With DSH, we obtain for a S substitutional on Br in AuCuRb2Cl2Br4 (space group I4/mmm) (1 in every 12 substituted) a cell spin magnetic moment of 1 μB and a maximum site-projected spin moment of 0.802 μB. Calculations on neutral interstitial N in Al2Ta4CN (space group P-3m1) (32 atoms per supercell) with r2SCAN+D3(BJ) yield a density of states within about 0.4 eV of the Fermi energy of 0.264 states/eV per atom. Calculations on a Pt substitutional on Li (site 3 of 3) in TaLi3O4 (space group P2/c) (1 in every 12 substituted) with DFT (LDA) yield a cell spin magnetic moment of 1 μB and a maximum site-projected spin moment of 0.575 μB. Calculations on CuYGdO4 (space group Cmcm) with MACE-MPA-0 (machine-learned potential) yield a bulk modulus B of 151 GPa.